DFT results

Ru(0001) (clean) vs. a-Ta2O5 (4.7 OH nm⁻²), initial uptake of (1,3-cyclohexadiene)(p-cymene)ruthenium with no inhibitor, precursor gas at 10 Pa by transition-state theory on rev-vdW-DF2//r2SCAN+rVV10 (no better than guessing on published processes) (remark: this method missed its lab check on sticking probabilities; first steps on ideal surfaces, not a film's selectivity; one patch of a glass that a learned potential made; the limits are for a further step that takes 1 s or no time; the slab has a lower form; this approach missed its lab check on selectivity; uptake on Ru(0001) may be too high; uptake on Ta2O5 may be too low) → lower bound on log10(r_uptake on Ru(0001) / r_uptake on Ta2O5) at 150 °C 3.8, lower bound on log10(r_uptake on Ru(0001) / r_uptake on Ta2O5) at 250 °C 4.4, lower bound on log10(r_uptake on Ru(0001) / r_uptake on Ta2O5) at 350 °C 4.8, orders of magnitude by which uptake on Ru(0001) is faster than on Ta2O5 at 150 °C, upper limit 12.6, orders of magnitude by which uptake on Ru(0001) is faster than on Ta2O5 at 250 °C, upper limit 14.2, orders of magnitude by which uptake on Ru(0001) is faster than on Ta2O5 at 350 °C, upper limit 15.2